Simulation summary

Crystal & Case & Functional & Remark & Highest stable charge q [e] & Lowest thermodynamically stable charge state [e] \\
\hline
rhombohedral yttrium oxyfluoride & Ca atom occupying an Y lattice site & r2SCAN with HSE06 band edges & a further charge may be stable; this method missed its lab check & 2 & -1 \\